Calculated properties

We ran r2SCAN on the (100) facet of orthorhombic CuScO₃ [Pnma] and found that its γ_surf is 1.56 J m⁻².
When the (100) surface of CaCd3S4 [Pm-3m] is calculated with r2SCAN, the γ_surf is 0.35 J m⁻².
We ran r2SCAN on the (331) facet of cubic VReFeSi [F4̄3m] (nonmagnetic calculation) and found that its γ_surf is 3.20 J m⁻².
We ran r2SCAN+U+rVV10 on the (111) facet of orthorhombic Fe₂O(NO₃)₄ [Fdd2] (remark: may be polar) and found that its γ_surf is 0.24 J m⁻².
We ran PBEsol on the (112̄0) facet of rhombohedral Zr₂VAl₃ [R3̄m] and found that its γ_surf is 2.00 J m⁻².
We ran r2SCAN on the (101̄4) facet of rhombohedral Zr₆Pd₁₆Si₇ [R3m] and found that its γ_surf is 1.52 J m⁻².
We ran r2SCAN on the (101) surface of Cu7Se4 [Pnma] (remark: perhaps lowered by a distortion) and found that its γ_surf is 0.19 J m⁻².
When the (101) facet of monoclinic InAl₂Sb₃ [Cc] is calculated with r2SCAN+rVV10, the γ_surf is 0.69 J m⁻².
We ran r2SCAN on the (101̄2) facet of hexagonal ScRhTe [P6₃mc] and found that its γ_surf is 0.80 J m⁻².
We ran r2SCAN on the (203) facet of orthorhombic Li₃Ti₈N₁₂ [Cmmm] and found that its γ_surf is 1.16 J m⁻².
We ran r2SCAN on the (210) facet of tetragonal Ag₃SbO₄ [P4₁22] and found that its γ_surf is 0.78 J m⁻².
We ran r2SCAN on the (022̄1) facet of rhombohedral Sc₂Mg₇ [R3m] and found that its γ_surf is 0.93 J m⁻².
We ran r2SCAN on the (0001) facet of trigonal Ta₂Pd₂C [P3̄m1] and found that its γ_surf is 1.11 J m⁻².
When the (100) facet of tetragonal CuAu₂NbSe₄ [P4̄2m] is calculated with r2SCAN+rVV10 (remark: may be polar), the γ_surf is 0.61 J m⁻².
When the (10-10) surface of Sc2HfCO2 [P63/mmc] is calculated with r2SCAN, the γ_surf is 1.63 J m⁻².
We ran r2SCAN on the (021) surface of TaNi [Cmcm] (no spin) and found that its γ_surf is 2.69 J m⁻².
We ran r2SCAN on the (110) facet of orthorhombic ordered Cd₀.₅Zn₀.₅O [Pna2₁] and found that its γ_surf is 1.03 J m⁻².
When the (010) facet of orthorhombic GdSc₂₂AlTe₁₂S₂₄ [Pmm2] is calculated with r2SCAN+rVV10, the γ_surf is 0.48 J m⁻².
We ran r2SCAN on the (013̄) facet of triclinic Ni₄Pt₇ [P1̄] and found that its γ_surf is 1.72 J m⁻².
When the (010) surface of Cr3BO6 [Pnma] is calculated with r2SCAN, the γ_surf is 1.82 J m⁻².
We ran r2SCAN on the (112) facet of scheelite-type bismuth(III) arsenate and found that its γ_surf is 0.71 J m⁻².
When the (0001) facet of rhombohedral Zr₁₅WO₉N₁₆ [R3] is calculated with r2SCAN, the γ_surf is 1.43 J m⁻².
We ran r2SCAN on the (100) facet of cubic ZnSc₂Se₄ [Fd3̄m] (remark: may be polar) and found that its γ_surf is 0.64 J m⁻².
We ran r2SCAN on the (011) facet of orthorhombic ordered BeGe₀.₄Si₀.₆N₂ [C222] and found that its γ_surf is 2.54 J m⁻².
We ran r2SCAN+rVV10 on the (11-20) surface of BaRhPd7Bi24 [R3] and found that its γ_surf is 0.70 J m⁻².
When the (310) facet of cubic Ac₃SnC [Pm3̄m] is calculated with r2SCAN+rVV10, the γ_surf is 0.89 J m⁻².
We ran r2SCAN on the (104) facet of orthorhombic ordered Zr₃Ge₀.₅Si₀.₅ [Amm2] and found that its γ_surf is 1.84 J m⁻².
We ran r2SCAN+U+rVV10 on the (101) facet of monoclinic La₂Cu(SeO₃)₄ [P2₁/c] and found that its γ_surf is 0.68 J m⁻².
We ran r2SCAN on the (110) facet of cubic Y₂Co₂O₇ [Fd3̄m] and found that its γ_surf is 1.36 J m⁻².
When the (210) facet of pyrochlore Hg₂Ta₂O₇ is calculated with r2SCAN (remark: may be polar), the γ_surf is 1.25 J m⁻².
We ran r2SCAN on the (012) surface of Cs2AgVS4 [Fddd] and found that its γ_surf is 0.18 J m⁻².
When the (001) surface of MgBeSn2P4 [I-4] is calculated with r2SCAN (remark: may be polar), the γ_surf is 0.96 J m⁻².